DFT results

Formula; Case; Theory; Remark; ⁶⁷Zn NMR quadrupolar coupling parameter C_Q [MHz]
amorphous Ga-Zn mixed oxide with a molar Ga-to-Zn ratio of 1:5; "Zn atom (bonded to 4 O; 2.80 Å from the defect) at an O vacancy (charge +2; the missing O was bonded to 1 Ga and 3 Zn; nearest metals Zn at 2.2 Å, Zn at 2.4 Å, Zn at 2.8 Å, Ga at 2.9 Å and Ga at 3.1 Å)"; LAK on r²SCAN geometries; "such values missed their lab check; a learned potential made the glass; includes a lasting rearrangement of the glass"; 13.0